First-principles data

At the TPSSh level, Cu$_2$SrSnSe$_4$ (I$\bar{4}$2m, No. 121) (at 6 gigapascals) (remark: doubtful) shows a calculated bandgap energy of 0.17 eV.